Simulation summary

r2SCAN+rVV10 gives TiGaAl$_{2}$ [I4/mmm] a main component V$_{zz}$ of the gallium EFG tensor of 9.99 10²¹ V/m², an EFG asymmetry parameter η at Ga of 0.00, a pure quadrupole resonance frequency of ⁶⁹Ga of 20.65 MHz and a nuclear quadrupole coupling constant (NQCC) of gallium-69 of 41.30 MHz.